formula, symmetry, method, formation energy [eV/atom]
Ag3Mn4ZrO12, Im-3, r2SCAN+U, -1.63
NbVO4, P2_1/c, r2SCAN+U, -2.83
Sc12Pt6In, Im-3, DFT (r2SCAN), -0.89
Mg8In2Sb, C2/m, DFT (r2SCAN), -0.11
MgRh4Si6, I-42m, DFT (r2SCAN), -0.60
BaYGa3O7, Cmm2, DFT (r2SCAN), -2.66
LaNiZn, P-62m, DFT (r2SCAN), -0.35
K3Na3SrI8, R-3m, r2SCAN+rVV10, -1.65